Computed values

C54 TiSi2(001) / 4 atomic planes of hcp Ti(0001) / bcc Mo(110) junction, bottom to top, 7:19:21 surface-cell matching, strain up to 2.9%, close-packed rows rotated by 11° then 0° from one crystal to the next, a < b < c; r2SCAN (remark: this method missed its lab check; an idealized interface; a lower structure may exist); work of adhesion (between the lower TiSi2 and the Ti): 3.78 J/m²; work of adhesion W_ad at the Ti/upper Mo interface: 4.74 J/m²
coincidence interface of Si-terminated CoSi2(111) with N-terminated WC-type TaN(0001), 7:12 heterointerface supercell, azimuthal angle 10.9°, misfit strain of -2.2% and -2.2% accommodated in TaN; PBEsol (remark: the same calculation in r2SCAN missed its lab check; an idealized interface; a lower structure may exist; the clean interface may be only metastable; the parted face is only metastable); adhesion energy: 3.25 J/m²; work of separation with each face keeping its interfacial atoms: 3.25 J/m²
bcc W(110) / FeB-type TiSi(010) junction, written bottom/top, 9:2 surface unit cells matched, mismatch strain up to 2.5%, each crystal twisted by 4° from the previous one (close-packed rows); RPBE (remark: the same calculation in r2SCAN missed its lab check; an idealized interface); W_adh, TiSi on W: 3.51 J/m²
the fcc Rh(001) / 4 atomic planes of rock-salt TiN(001) / fcc Rh(001) junction, listed from the bottom up, matched at 5:4:5 surface cells, strained by up to 0.3%, each crystal's close-packed rows turned from the last one's by 27° then 27°; RPBE (remark: the same calculation in r2SCAN missed its lab check; an idealized interface); work of adhesion between the TiN and the upper Rh: 1.52 J/m²
fcc Cu(111)/MnP-type NiSi(010) interface, written bottom/top, 16:3 surface unit cells matched, mismatch strain up to 2.4%, each crystal twisted by 9° from the previous one (close-packed rows); r2SCAN (remark: this method missed its lab check; an idealized interface); W_adh, NiSi on Cu: 2.72 J/m²
bcc W(110) / 4 atomic planes of bcc Ta(110) / fcc Cu(111) junction, written from the bottom layer up, lattice-matched with 7:7:9 surface cells, strains up to 3.8%, close-packed rows misoriented by 0° at the lower interface and 6° at the upper; RPBE (remark: the same calculation in r2SCAN missed its lab check; an idealized interface); work of adhesion (between the lower W and the Ta): 5.64 J/m²; work of adhesion W_ad at the Ta/upper Cu interface: 2.90 J/m²
CsCl-type NiAl(110) / C54 TiSi2(001) junction, stack given bottom-up, 8 surface cells matched to 5, strains of up to 1.9%, close-packed rows twisted 24° from one crystal to the next, shortest axis a, longest axis c; RPBE (remark: the same calculation in r2SCAN missed its lab check; an idealized interface); work of adhesion of TiSi₂ on NiAl: 2.25 J/m²
N-terminated rock-salt TaN(111)/fcc Rh(111) interface, written bottom/top, 3:4 surface unit cells matched, mismatch strain up to 0.1%, each crystal twisted by 30° from the previous one (close-packed rows); RPBE (remark: the same calculation in r2SCAN missed its lab check; an idealized interface; a lower structure may exist); work of adhesion (W_adh) between the lower TaN slab and the upper rhodium slab: 0.66 J/m²
Cu(111)–Rh(111) junction of two fcc metals, written bottom/top, 16:13 surface unit cells matched, mismatch strain up to 2.2%, each crystal twisted by 14° from the previous one (close-packed rows); PBEsol (remark: the same calculation in r2SCAN missed its lab check; an idealized interface); Cu/Rh work of adhesion, Cu lower and Rh upper: 3.59 J/m²
the hcp Ru(0001) / Sc-terminated CrB-type ScSi(010) junction, listed from the bottom up, matched at 9:4 surface cells, strained by up to 2.1%, close-packed rows parallel; RPBE (remark: the same calculation in r2SCAN missed its lab check; an idealized interface; a lower structure may exist); W_adh, ScSi on Ru: 2.54 J/m²
RuAl(110)/TiN(111)/RuAl(110) sandwich with CsCl-type RuAl and 7 atomic planes of N-terminated rock-salt TiN, written from the bottom layer up, lattice-matched with 6:10:6 surface cells, strains up to 1.6%, close-packed rows misoriented by 19° at the lower interface and 19° at the upper; PBEsol (remark: the same calculation in r2SCAN missed its lab check; an idealized interface); work of adhesion at the upper TiN/RuAl interface: 3.34 J/m²
fcc Ir(111) / one sheet of 2H-TaS2 / fcc Ir(111) junction, listed from the bottom up, matched at 13:9:13 surface cells, strained by up to 1%, each crystal's close-packed rows turned from the last one's by 14° then 14°, the two leads twinned, taking the sheet's zigzag rows; r2SCAN+rVV10 (remark: the same calculation in r2SCAN missed its lab check; an idealized interface); work of adhesion (between the 2H-TaS2 and the upper Ir): 1.75 J/m²
the fcc Cu(111) / 2 atomic planes of bcc Mo(110) / fcc Cu(111) junction, listed from the bottom up, matched at 10:8:10 surface cells, strained by up to 1.1%, each crystal's close-packed rows turned from the last one's by 6° then 6°, the two leads twinned; RPBE (remark: the same calculation in r2SCAN missed its lab check; an idealized interface); work of adhesion W_ad at the Mo/upper Cu interface: 2.69 J/m²
coincidence interface of W(001) with TiN(001), 8:9 heterointerface supercell, azimuthal angle 45°, misfit strain of -0.2% and -0.2% accommodated in TiN; r2SCAN (remark: this method missed its lab check; an idealized interface; a lower structure may exist); adhesion energy: 2.47 J/m²; work of separation with each face keeping its interfacial atoms: 2.54 J/m²
fcc Rh(111)/NaCl-type HfN(001) (4 atomic layers)/fcc Rh(111) stack, bottom-to-top order, 5:3:5 commensurate interface supercell (surface cells per layer), max. strain 1.9%, layer-to-layer twist of close-packed rows 14°, then 14°, top electrode twinned with respect to the bottom one; r2SCAN (remark: this method missed its lab check; an idealized interface; it has moments that may be an artifact); work of adhesion between the HfN and the upper Rh: 3.27 J/m²
Al-terminated θ-CuAl2(110) / Si-terminated fluorite CoSi2(111) junction, written bottom/top, 4:7 surface unit cells matched, mismatch strain up to 1.8%, each crystal twisted by 9° from the previous one (close-packed rows); r2SCAN (remark: this method missed its lab check; an idealized interface; a lower structure may exist); work of adhesion of CoSi₂ on CuAl₂: 1.96 J/m²